ionizing collision of an electron with a free TiF3 molecule producing TiF2 + F⁺ + 2e | ωB97M-V//ωB97X-D3(BJ) (remark: not checked against measurements) | thermochemical threshold energy at 0 K 23.72 eV
H_i in a-In-Ga-Zn-O (In:Ga:Zn = 2:2:1), site-averaged | HISS (remark: a learned potential made the glass; not checked against measurements; only 11 of 32 sites gave a value; in r2SCAN it would probably ionise first at some sites; a larger cell would probably lower r2SCAN's barrier at most sites) | lowest single-hop barrier (charge -1, from H on metal to a hydroxyl) 1.44 eV
a C vacancy near the interface of SiO2 on the polar faces of 4H-SiC, 3.1 Å into the 4H-SiC from interface 2, the C face, (000-1), of 4H-SiC against SiO2, at a site bonded to 4 Si | HSE06 (remark: one site in one model; this method missed its lab check) | vertical level above valence band of 4H-SiC (charge +2 to +1) 1.85 eV | relaxation energy after the vertical transition (charge +2 to +1) 0.56 eV | vertical level above valence band of 4H-SiC (charge +1 to +2) 0.75 eV | relaxation energy after the vertical transition (charge +1 to +2) 0.55 eV | mass-weighted displacement ΔQ between the charge states (+2/+1) 1.4 amu^½ Å
gaseous BEtCl2, name: dichloro(ethyl)borane | PBE0-D3(BJ)//ωB97X-D3(BJ) (remark: not checked against measurements; the ion is at best metastable) | adiabatic electron affinity 0.13 eV | anion vertical detachment energy 1.24 eV
bare Cu(111) as against amorphous SiO2 with 4.1 × 10¹⁴ OH/cm², initial uptake of (cyclopentadienyl)tris(dimethylamido)hafnium after the inhibitor benzenethiol (100 Pa; a full layer wherever it stays), precursor supplied at 10 Pa | transition-state theory on optB88-vdW//r2SCAN+rVV10 (no better than guessing on published processes) (remark: r2SCAN+rVV10 missed its lab check on sticking probabilities; first steps on ideal surfaces, not a film's selectivity; one patch of a glass that a learned potential made; the limits are for a further step that takes 1 s or no time; the slab has a lower form; this approach missed its lab check on selectivity; uptake on Cu(111) is rough) | lower limit of log10 of the uptake rate on Cu(111) over that on SiO2 (150 °C) -36.1 | lower limit of log10 of the uptake rate on Cu(111) over that on SiO2 (250 °C) -30.4 | upper limit of log10 of the uptake rate on Cu(111) over that on SiO2 (150 °C) -12.8 | upper limit of log10 of the uptake rate on Cu(111) over that on SiO2 (250 °C) -11.6
Gd-doped monoclinic Hf0.5Zr0.5O2 (P21/c) with Gd on 6.25% of cation sites and charge-compensating vacancies on 1.56% of O sites, polar-phase (001) in-plane lattice, ε∥ = +1%, this phase in its lowest-energy epitaxial orientation, single quasirandom Hf15Zr15Gd2O63 supercell | r2SCAN+rVV10 | density 7.884 g/cm³ | effective polar phonon frequency 334 cm-1
In-Ga-Zn oxide (amorphous, 10:1:1 metal atomic ratio), In atom (with a share of the trapped electrons; neighbours O at 2.08, 2.11 and 2.17 Å; nearest metal In at 2.69 Å; 2.64 Å from the defect) at an O vacancy holding one H (charge -1; as H on metal; the missing O was bonded to 3 In; nearest metals In at 2.1 Å, In at 2.2 Å, In at 2.3 Å, In at 2.6 Å and In at 3.6 Å) | HSE06 ΔSCF on r2SCAN geometries (remark: not checked against measurements; a learned potential made the glass; it may ionize in a larger cell; metals trap two of the electrons, and in HSE06 such forms are almost never as stable as charge +1; without the cell's charged background, about 0.2 eV higher per unit of positive charge) | core-level In 3d binding-energy shift (relative to its element's mean in the defect-free film) -0.13 eV
the gas-phase dissociative ionization e⁻ + Al(SiH3)Cl2 → AlCl2 + SiH3⁺ + 2 e⁻ | r2SCAN-D4//ωB97X-D3(BJ) (remark: not checked against measurements) | thermochemical threshold energy at 0 K 11.12 eV
H_i in a-In-Zn-O (In:Zn = 1:2), 156-atom cell, configuration 7, Fermi energy at the conduction band edge, ½H2 reference | r2SCAN (remark: a learned potential made the glass; not checked against measurements; corrected for the glass's own relaxation) | formation energy at the most stable site (charge +1) -1.40 eV
Si(110) surface with each topmost Si atom bonded to one H atom, etch step (*Si)SiF3 + HF(g) + HF(g) → *SiH + HF(g) + SiF4(g) (HF breaking the last Si-Si back bond, with a second HF as the proton's relay; once the site has reacted with 2 HF), A_cell = 1.25 nm² | transition-state theory on HSE06-D3(BJ)//r2SCAN+rVV10 with a CCSD(T) cluster correction (remark: r2SCAN+rVV10 missed its lab check on barriers) | log10 of the rate constant of crossing the barrier in s⁻¹ (from the adsorbed state, 25 °C) -20.8 | log10 of the rate constant of crossing the barrier in s⁻¹ (from the adsorbed state, 250 °C) -6.2 | log10 of the rate constant of crossing the barrier in s⁻¹ (from the adsorbed state, 600 °C) 1.7
aqueous oxidation of the Si-H bond of Si(OSiH3)3-H (a cluster model of silicon's native oxide) by H2O2 with HF, stepwise oxidation mechanism, with 3 additional explicit waters, etchant as a preformed complex at 1 M | ωB97M-V/C-PCM//B3LYP-D4 (remark: this method missed its lab check; the change with temperature is unreliable) | log10 of the Eyring rate per bond in s⁻¹ (80 °C, 1 mol/L of preassociated etchant) -8.8
NiLuSi2 (Cmcm), geometry optimized at the r²SCAN level, axis convention a < c < b | PBEsol | product ρλ of resistivity and mean free path (constant mean free path, along a) 12.3 ×10⁻¹⁶ Ω m² | product ρλ of resistivity and mean free path (constant mean free path, along b) 18.0 ×10⁻¹⁶ Ω m² | product ρλ of resistivity and mean free path (constant mean free path, along c) 12.2 ×10⁻¹⁶ Ω m² | product ρλ of resistivity and mean free path (constant mean free path, from the conductivity's mean over directions) 13.7 ×10⁻¹⁶ Ω m²